Simulation summary

Li4In2SbAs in P4/mmm, superlattice period 1 + 1 by PET-OMAD-S (machine-learned potential) (remark: doubtful: it relaxed to a cell whose proportions differ from the given one's by over 8%) → elastic constant C44 25.68 GPa
Ti2Te2P, 2D sheet by r²SCAN+D3(BJ) → formation energy -0.99 eV per atom
TaVNb2As2P2 in Pmn2_1, superlattice period 2 + 2 by PW91 (remark: doubtful: it includes the strain energy of another functional's geometry) → formation energy -0.75 eV per atom
In2Ga2Sb3P in Cmm2, 1 + 1 superlattice by r²SCAN+SOC → density of states within about 0.4 eV of the Fermi level 0.030 states/eV per atom
CoPdBiAs in Pmm2 by DFT (r2SCAN) → formation energy -0.03 eV per atom
GeSb2S4, sheet, two layers, turned 180°, S over Sb by DFT (LDA) (remark: doubtful) → work function 4.85 eV
InSe, 2D sheet, two monolayers stacked with a 180° twist, selenium above selenium by PBE+D3(BJ) → ionization potential 5.74 eV
MnFeCo in I4mm by DFT-PBE → net magnetic moment 2.10 μB per atom